Calculated properties

PET-OMAD-S (machine-learned potential) run on ordered Hf0.5Ti0.5MoSi2 (Pmm2) finished: G_H = 71.51 GPa, isotropic Young's modulus in the Voigt–Reuss–Hill (VRH) scheme = 185.4 GPa, Voigt-Reuss-Hill Poisson ratio ν_VRH = 0.296
rev-vdW-DF2 run on ordered GeS0.25Se0.75 (Pm) finished: G_H = 19.62 GPa, isotropic Young's modulus in the Voigt–Reuss–Hill (VRH) scheme = 48.04 GPa, Voigt-Reuss-Hill Poisson ratio ν_VRH = 0.224
MACE-MPA-0 (machine-learned potential) run on ordered Sr3Mg0.5Cd0.5IrO6 (R32) finished: G_H = 49.13 GPa, isotropic Young's modulus in the Voigt–Reuss–Hill (VRH) scheme = 127.3 GPa, highest Γ-point phonon frequency of the simulation cell = 577.0 cm-1, mixing enthalpy with respect to R-3c Sr3CdIrO6 and R-3c Sr3MgIrO6 = 3.298 meV/atom, Voigt-Reuss-Hill Poisson ratio ν_VRH = 0.296, longitudinal wave velocity of the polycrystalline aggregate = 5.117 km s⁻¹
PBE+D3(BJ) run on ordered In0.25Ga0.75Te0.25Se0.75 (P3m1) (remark: doubtful) finished: G_H = 14.02 GPa, isotropic Young's modulus in the Voigt–Reuss–Hill (VRH) scheme = 36.13 GPa, second-order elastic constant C11 = 66.15 GPa, second-order elastic constant C12 = 31.10 GPa, second-order elastic constant C13 = 10.53 GPa, second-order elastic constant C33 = 37.63 GPa
DFT-PBE run on ordered HgTe0.25Se0.75 (P-43m) (remark: doubtful) finished: G_H = 11.12 GPa, isotropic Young's modulus in the Voigt–Reuss–Hill (VRH) scheme = 30.52 GPa, Voigt-Reuss-Hill Poisson ratio ν_VRH = 0.373, longitudinal wave velocity of the polycrystalline aggregate = 2.702 km s⁻¹, transverse elastic wave velocity in the polycrystal = 1.217 km s⁻¹, Θ_D (elastic) = 128.4 K
Stillinger-Weber (force field) run on ordered ZnSe0.2Te0.8 (R3m) finished: G_H = 24.31 GPa, isotropic Young's modulus in the Voigt–Reuss–Hill (VRH) scheme = 64.37 GPa, second-order elastic constant C11 = 96.21 GPa, second-order elastic constant C12 = 46.35 GPa, second-order elastic constant C13 = 41.57 GPa, second-order elastic constant C33 = 97.55 GPa
DFT-PBEsol run on CuAu-ordered AlGaAs2 (P-4m2) finished: G_H = 41.01 GPa, isotropic Young's modulus in the Voigt–Reuss–Hill (VRH) scheme = 103.2 GPa, mixing enthalpy with respect to F-43m GaAs and F-43m AlAs = 4.308 meV/atom, Voigt-Reuss-Hill Poisson ratio ν_VRH = 0.258, longitudinal wave velocity of the polycrystalline aggregate = 5.292 km s⁻¹, transverse elastic wave velocity in the polycrystal = 3.023 km s⁻¹
PET-MAD-S 1.6+D3(BJ) (machine-learned potential) run on CdZnSiS4 (Imma) finished: G_H = 26.56 GPa, isotropic Young's modulus in the Voigt–Reuss–Hill (VRH) scheme = 72.22 GPa, highest Γ-point phonon frequency of the simulation cell = 443.8 cm-1, Voigt-Reuss-Hill Poisson ratio ν_VRH = 0.360, longitudinal wave velocity of the polycrystalline aggregate = 5.405 km s⁻¹, transverse elastic wave velocity in the polycrystal = 2.530 km s⁻¹